Within DFT-r2SCAN, kesterite Cu2ZnSiS4 (I-4) is found to have a density ρ of 4.04 g/cm³, a decomposition energy ΔE_d (compound minus competing phases) of -18 meV per atom and a cohesive energy (E_coh) of 3.90 eV per atom. When Cu2ZnSiS4 (orthorhombic, Pmn21) is measured, the density is 3.964 g/cm³ (calculated from X-ray cell).
NaHg2InTe4 (I-42m) was studied in r2SCAN+rVV10, where its density ρ equals 6.03 g/cm³, its decomposition energy ΔE_d (compound minus competing phases) equals 34 meV per atom and its cohesive energy (E_coh) equals 2.30 eV per atom.